When C replacing O, plus added H, near the interface of an amorphous HfO2 layer on amorphous InGaZn4O7 (at a depth of 0.2 Å in amorphous HfO2 from interface 1) is calculated with HISS (remark: one site in one model; one charge is only metastable; the glass itself may hold the carrier; the passivant doesn't stay bonded at the defect; includes a wider rearrangement of the stack; the same calculation in HSE06 missed its lab check), the thermodynamic charge-state transition energy (+5/+4) measured from the valence band top of amorphous InGaZn4O7 is 4.33 eV, the thermodynamic charge-state transition energy (+5/+1) measured from the valence band top of amorphous InGaZn4O7 is 3.59 eV and the thermodynamic charge-state transition energy (+3/+2) measured from the valence band top of amorphous InGaZn4O7 is 3.95 eV.
We ran DFT-r2SCAN on O_i near the a-Al2O3/a-InGaZn4O7 interface (d = 0.1 Å from interface 1 into a-Al2O3, bonding: 2 O (q = +2), 2 Al + 3 Zn (q = -2)) (remark: one site in one model; the glass itself may hold the carrier; includes a wider rearrangement of the stack; the defect moves or rebonds away from this site; not converged with the cell's size; the same calculation in HSE06 missed its lab check) and found that its thermodynamic charge-state transition energy (0/-2) measured from the valence band top of amorphous InGaZn4O7 is 0.36 eV.